Simulation summary

With ωB97M-V//r2SCAN+rVV10, we obtain for WF6 adsorbed on amorphous SiO2 with 4.1 OH per nm² (coverage 0.69 per nm², intact) (remark: the same calculation in r2SCAN+rVV10 missed its lab check; one small patch, and a learned potential made the glass; the surface is metastable, as it has a lower form; at best metastable, as a reacted form is lower in r2SCAN+rVV10) an E$_{ad}$ (negative values indicate attraction to the surface) of -0.55 eV.
Calculations on zinc blende GaN (σ = 0) with HSE06 on r2SCAN+rVV10 geometries (remark: not checked against measurements) yield a VBO vs. wurtzite phase, anion-site alignment of 0.01 eV and a LUMO level relative to the wurtzite phase's LUMO, aligned at the anions of -0.19 eV.
With r2SCAN-D4//ωB97X-D3(BJ), we obtain for gaseous Ir(C5Me5)(C2H4)2 (name: bis(ethylene)(pentamethylcyclopentadienyl)iridium) (remark: not checked against measurements; more diffuse functions might bind the anion more; the ion is at best metastable) a vertical detachment energy of the anion of 0.25 eV.
Calculations on SrNi2Sb2 (I4/mmm) (r2SCAN structure) with r2SCAN with spin–orbit coupling yield a Sharvin conductance per unit area through the (001) plane of 0.544 ×10¹⁵ S/m², a Sharvin conductance per unit area through the (100) plane of 0.495 ×10¹⁵ S/m², a Sharvin conductance per unit area through the (110) plane of 0.484 ×10¹⁵ S/m², a Sharvin conductance per unit area through the (101) plane of 0.511 ×10¹⁵ S/m² and a Sharvin conductance per unit area through the (111) plane of 0.495 ×10¹⁵ S/m².